ScHfFe₂ (No. 123) was studied in r2SCAN meta-GGA, where its ratio of absorption cross-section to particle volume for a small sphere suspended in water at wavelengths of 400 to 700 nm equals 15 μm²/μm³ and its ratio of absorption cross-section to particle volume for a small sphere suspended in water at wavelengths of 700 to 1350 nm equals 4.0 μm²/μm³.
Within r2SCAN meta-GGA, ZrNbMoIr (No. 216) is found to have a ratio of absorption cross-section to particle volume for a small sphere suspended in water at wavelengths of 400 to 700 nm of 7.3 μm²/μm³ and a ratio of absorption cross-section to particle volume for a small sphere suspended in water at wavelengths of 700 to 1350 nm of 3.0 μm²/μm³.
Sr₃Ga₄ (No. 71) was studied in r2SCAN meta-GGA, where its ratio of absorption cross-section to particle volume for a small sphere suspended in water at wavelengths of 400 to 700 nm equals 19 μm²/μm³ and its ratio of absorption cross-section to particle volume for a small sphere suspended in water at wavelengths of 700 to 1350 nm equals 6.2 μm²/μm³.
Within r2SCAN meta-GGA, SrAg₂GaAl (No. 129) is found to have a ratio of absorption cross-section to particle volume for a small sphere suspended in water at wavelengths of 400 to 700 nm of 32 μm²/μm³ and a ratio of absorption cross-section to particle volume for a small sphere suspended in water at wavelengths of 700 to 1350 nm of 3.2 μm²/μm³.
CaAu₈Ga₂ (No. 12) was studied in r2SCAN meta-GGA, where its ratio of absorption cross-section to particle volume for a small sphere suspended in water at wavelengths of 400 to 700 nm equals 17 μm²/μm³ and its ratio of absorption cross-section to particle volume for a small sphere suspended in water at wavelengths of 700 to 1350 nm equals 3.3 μm²/μm³.
Within r2SCAN meta-GGA, V2AuN (R-3m) is found to have a ratio of absorption cross-section to particle volume for a small sphere suspended in water at wavelengths of 400 to 700 nm of 14 μm²/μm³ and a ratio of absorption cross-section to particle volume for a small sphere suspended in water at wavelengths of 700 to 1350 nm of 4.3 μm²/μm³.
CuAu₅Si (No. 123) was studied in r2SCAN meta-GGA, where its ratio of absorption cross-section to particle volume for a small sphere suspended in water at wavelengths of 400 to 700 nm equals 26 μm²/μm³ and its ratio of absorption cross-section to particle volume for a small sphere suspended in water at wavelengths of 700 to 1350 nm equals 2.3 μm²/μm³.
Within r2SCAN meta-GGA, Nb₃V₃Rh₂ (No. 25) is found to have a ratio of absorption cross-section to particle volume for a small sphere suspended in water at wavelengths of 400 to 700 nm of 10 μm²/μm³ and a ratio of absorption cross-section to particle volume for a small sphere suspended in water at wavelengths of 700 to 1350 nm of 2.6 μm²/μm³.
Within r2SCAN meta-GGA, Zr₃PdPt₂Zn₂Al (No. 38) is found to have a ratio of absorption cross-section to particle volume for a small sphere suspended in water at wavelengths of 400 to 700 nm of 14 μm²/μm³ and a ratio of absorption cross-section to particle volume for a small sphere suspended in water at wavelengths of 700 to 1350 nm of 4.9 μm²/μm³.
Within r2SCAN meta-GGA, NiPd2Te4 (C2/m) is found to have a ratio of absorption cross-section to particle volume for a small sphere suspended in water at wavelengths of 400 to 700 nm of 22 μm²/μm³ and a ratio of absorption cross-section to particle volume for a small sphere suspended in water at wavelengths of 700 to 1350 nm of 3.4 μm²/μm³.
Within r2SCAN meta-GGA, SrPd₅Sn₃ (No. 63) is found to have a ratio of absorption cross-section to particle volume for a small sphere suspended in water at wavelengths of 400 to 700 nm of 26 μm²/μm³ and a ratio of absorption cross-section to particle volume for a small sphere suspended in water at wavelengths of 700 to 1350 nm of 5.2 μm²/μm³.
TaNb₁₄Zn (No. 123) was studied in r2SCAN meta-GGA, where its ratio of absorption cross-section to particle volume for a small sphere suspended in water at wavelengths of 400 to 700 nm equals 14 μm²/μm³ and its ratio of absorption cross-section to particle volume for a small sphere suspended in water at wavelengths of 700 to 1350 nm equals 3.0 μm²/μm³.
Within r2SCAN meta-GGA, CoGa2 (Fddd) is found to have a ratio of absorption cross-section to particle volume for a small sphere suspended in water at wavelengths of 400 to 700 nm of 11 μm²/μm³ and a ratio of absorption cross-section to particle volume for a small sphere suspended in water at wavelengths of 700 to 1350 nm of 8.0 μm²/μm³.
Pd3Pt2Al (Cmmm) was studied in r2SCAN meta-GGA, where its ratio of absorption cross-section to particle volume for a small sphere suspended in water at wavelengths of 400 to 700 nm equals 16 μm²/μm³ and its ratio of absorption cross-section to particle volume for a small sphere suspended in water at wavelengths of 700 to 1350 nm equals 3.3 μm²/μm³.
Within r2SCAN meta-GGA, V₂GeN (No. 194) is found to have a ratio of absorption cross-section to particle volume for a small sphere suspended in water at wavelengths of 400 to 700 nm of 17 μm²/μm³ and a ratio of absorption cross-section to particle volume for a small sphere suspended in water at wavelengths of 700 to 1350 nm of 4.2 μm²/μm³.
PdAl₄Si (No. 141) was studied in r2SCAN meta-GGA, where its ratio of absorption cross-section to particle volume for a small sphere suspended in water at wavelengths of 400 to 700 nm equals 7.8 μm²/μm³ and its ratio of absorption cross-section to particle volume for a small sphere suspended in water at wavelengths of 700 to 1350 nm equals 3.6 μm²/μm³.
Within r2SCAN meta-GGA, MgPd₂Al₅ (No. 71) is found to have a ratio of absorption cross-section to particle volume for a small sphere suspended in water at wavelengths of 400 to 700 nm of 14 μm²/μm³ and a ratio of absorption cross-section to particle volume for a small sphere suspended in water at wavelengths of 700 to 1350 nm of 4.1 μm²/μm³.
Within r2SCAN meta-GGA, Fe₂VGa (No. 123) is found to have a ratio of absorption cross-section to particle volume for a small sphere suspended in water at wavelengths of 400 to 700 nm of 9.8 μm²/μm³ and a ratio of absorption cross-section to particle volume for a small sphere suspended in water at wavelengths of 700 to 1350 nm of 3.0 μm²/μm³.
rocksalt YbO was studied in r2SCAN meta-GGA, where its ratio of absorption cross-section to particle volume for a small sphere suspended in water at wavelengths of 400 to 700 nm equals 30 μm²/μm³ and its ratio of absorption cross-section to particle volume for a small sphere suspended in water at wavelengths of 700 to 1350 nm equals 12 μm²/μm³.
CaRh₁₂B₆ (No. 166) was studied in r2SCAN meta-GGA, where its ratio of absorption cross-section to particle volume for a small sphere suspended in water at wavelengths of 400 to 700 nm equals 14 μm²/μm³ and its ratio of absorption cross-section to particle volume for a small sphere suspended in water at wavelengths of 700 to 1350 nm equals 4.3 μm²/μm³.
Sc₃Co (No. 62) was studied in r2SCAN meta-GGA, where its ratio of absorption cross-section to particle volume for a small sphere suspended in water at wavelengths of 400 to 700 nm equals 14 μm²/μm³ and its ratio of absorption cross-section to particle volume for a small sphere suspended in water at wavelengths of 700 to 1350 nm equals 4.9 μm²/μm³.
Ti₃Ni₄Ga₂ (No. 164) was studied in r2SCAN meta-GGA, where its ratio of absorption cross-section to particle volume for a small sphere suspended in water at wavelengths of 400 to 700 nm equals 11 μm²/μm³ and its ratio of absorption cross-section to particle volume for a small sphere suspended in water at wavelengths of 700 to 1350 nm equals 5.3 μm²/μm³.
Within r2SCAN meta-GGA, Y₃IrAgAuIn₃ (No. 174) is found to have a ratio of absorption cross-section to particle volume for a small sphere suspended in water at wavelengths of 400 to 700 nm of 16 μm²/μm³ and a ratio of absorption cross-section to particle volume for a small sphere suspended in water at wavelengths of 700 to 1350 nm of 4.4 μm²/μm³.
TiNi2Pt (Cmcm) was studied in r2SCAN meta-GGA, where its ratio of absorption cross-section to particle volume for a small sphere suspended in water at wavelengths of 400 to 700 nm equals 7.7 μm²/μm³ and its ratio of absorption cross-section to particle volume for a small sphere suspended in water at wavelengths of 700 to 1350 nm equals 2.1 μm²/μm³.
Mg6GaGe2 (Immm) was studied in r2SCAN meta-GGA, where its ratio of absorption cross-section to particle volume for a small sphere suspended in water at wavelengths of 400 to 700 nm equals 3.6 μm²/μm³ and its ratio of absorption cross-section to particle volume for a small sphere suspended in water at wavelengths of 700 to 1350 nm equals 8.3 μm²/μm³.
SrZr5N7 (Cmcm) was studied in r2SCAN meta-GGA, where its ratio of absorption cross-section to particle volume for a small sphere suspended in water at wavelengths of 400 to 700 nm equals 3.1 μm²/μm³ and its ratio of absorption cross-section to particle volume for a small sphere suspended in water at wavelengths of 700 to 1350 nm equals 13 μm²/μm³.
Within r2SCAN meta-GGA, Ca₂ScRh₅Ge₂ (No. 127) is found to have a ratio of absorption cross-section to particle volume for a small sphere suspended in water at wavelengths of 400 to 700 nm of 22 μm²/μm³ and a ratio of absorption cross-section to particle volume for a small sphere suspended in water at wavelengths of 700 to 1350 nm of 6.6 μm²/μm³.
Within r2SCAN meta-GGA, Zr2Rh5As (Pbam) is found to have a ratio of absorption cross-section to particle volume for a small sphere suspended in water at wavelengths of 400 to 700 nm of 8.6 μm²/μm³ and a ratio of absorption cross-section to particle volume for a small sphere suspended in water at wavelengths of 700 to 1350 nm of 2.9 μm²/μm³.
Within r2SCAN meta-GGA, Mo2Rh3Ir3 (Pm) is found to have a ratio of absorption cross-section to particle volume for a small sphere suspended in water at wavelengths of 400 to 700 nm of 5.6 μm²/μm³ and a ratio of absorption cross-section to particle volume for a small sphere suspended in water at wavelengths of 700 to 1350 nm of 2.8 μm²/μm³.
Ca5Ag4Au (P4/mmm) was studied in r2SCAN meta-GGA, where its ratio of absorption cross-section to particle volume for a small sphere suspended in water at wavelengths of 400 to 700 nm equals 46 μm²/μm³ and its ratio of absorption cross-section to particle volume for a small sphere suspended in water at wavelengths of 700 to 1350 nm equals 7.4 μm²/μm³.
MgCuAu₄ (No. 12) was studied in r2SCAN meta-GGA, where its ratio of absorption cross-section to particle volume for a small sphere suspended in water at wavelengths of 400 to 700 nm equals 28 μm²/μm³ and its ratio of absorption cross-section to particle volume for a small sphere suspended in water at wavelengths of 700 to 1350 nm equals 2.2 μm²/μm³.
Within r2SCAN meta-GGA, Nb4BTe5 (C2/m) is found to have a ratio of absorption cross-section to particle volume for a small sphere suspended in water at wavelengths of 400 to 700 nm of 11 μm²/μm³ and a ratio of absorption cross-section to particle volume for a small sphere suspended in water at wavelengths of 700 to 1350 nm of 5.7 μm²/μm³.